At the HSE06 + SOC level, holes in chalcopyrite ZnGeSb2 (space group I-42d) shows a Seebeck coefficient at 600 K and a carrier concentration of 1e+18 cm⁻³ of 420 uV/K, a Seebeck coefficient at 600 K and a carrier concentration of 1e+19 cm⁻³ of 281 uV/K and a Seebeck coefficient at 600 K and a carrier concentration of 1e+20 cm⁻³ of 121 uV/K.